Computed values

Within GW (G₀W₀@r²SCAN), Ag3Mg2SbO6 (P3112) is found to have a calculated smallest direct gap of 2.60 eV, a spectral weight of the quasiparticle peak at the VBM of 0.76, a Z(CBM) of 0.79, a calculated electronic band gap E_g with SOC included of 2.59 eV and a calculated SOC-corrected minimum direct gap of 2.59 eV.